Simulation summary

r2SCAN on r2SCAN+rVV10 geometries gives one H2O molecule in SiO2 (amorphous, Si:OH = 6:1, model formula Si36O75H6) (energetically preferred site in one glass model, centered 2.56 Å from the nearest atom of the unperturbed network, closest approach O–H at 1.72 Å) (remark: not checked against measurements; the glass is a bond-switching model) an incorporation energy relative to the isolated gas species (negative if bound) of -0.56 eV. ωB97X-D3(BJ) predicts that gaseous C2F3Br⁺ (doublet, cation of: bromotrifluoroethylene) has a shortest C–F bond of 1.267 Å, a longest C–F bond length of 1.288 Å, a C–C separation of 1.411 Å and a C–Br bond length of 1.792 Å. ωB97X-D3(BJ) gives the reactant complex of the gas-phase abstraction Pt(acac)2 + OH → Pt(CH3C(O)CHC(CH2)O)(acac) + H2O (doublet; acac: acetylacetonate) a molar entropy at 298 K and 1 bar referenced to the isolated reactants of -104.8 J/(mol K), a sum of Hirshfeld charges on the atoms of the first reactant of 0.09 e and a net spin population on the first reactant fragment of 0.01. harmonic transition-state theory on rev-vdW-DF2 gives the reaction MoO2(NH2)Cl2* + H* → MoO2(NH2)Cl* + HCl* on Mo/N-terminated β-Mo2N(001) (remark: this method missed its lab check on barriers; close to its periodic image, so may depend on the cell's size; only an estimate, as no saddle converged) a common logarithm of the rate constant of the forward reaction in s⁻¹ per site, at 200 °C and unit coverages of -3.8, a common logarithm of the rate constant of the forward reaction in s⁻¹ per site, at 300 °C and unit coverages of -0.6, a common logarithm of the rate constant of the forward reaction in s⁻¹ per site, at 400 °C and unit coverages of 1.6 and a log10 k_b (s⁻¹ per site, unit coverages) at 300 °C of 5.9. r2SCAN-D4//ωB97X-D3(BJ) predicts that the gas-phase dissociative electron attachment e⁻ + ZrCl4 → ZrCl3⁻ + Cl (remark: not checked against measurements; a ground state's spin is unsure) has a thermochemical threshold E_th(0 K) of 3.66 eV. transition-state theory on rev-vdW-DF2//r2SCAN+rVV10 gives methoxo(methyl)bis(methylcyclopentadienyl)hafnium adsorbed on a full inhibitor layer of trimethoxy(propyl)silane (bound by Si(nPr)(OMe)3 + H* → SiC5H13O2* + CH4O; 2.8 per nm²) on a-SiO2 with an OH site density of 4.1 sites/nm² (supercell area of 1.45 nm²) (remark: not checked against measurements; one patch of a glass that a learned potential made; the slab has a lower form; with estimated vibrations) a log10 of the first-order rate constant for molecular desorption in s⁻¹ at 150 °C of 12.3. PBEsol gives wurtzite AlN with Sc on 27.1% of the cation sites ((0001) film at 0% biaxial strain, one quasi-random Al35Sc13N48 cell, uniform polarization reversal through the layered hexagonal structure) a spontaneous polarization P_s (half the switched charge along c) of 114.7 μC/cm². transition-state theory on HSE06-D3(BJ)//r2SCAN+rVV10 gives HfCl4 adsorbed on OH/H-terminated Si(100)-(2×1) (one of each per dimer, all OH on the same side of the dimer row) (1.18 nm² supercell, gas pressure 10 Pa) (remark: not checked against measurements) a log10 θ_mol,eq (fractional, non-reactive) at 250 °C of -1.4.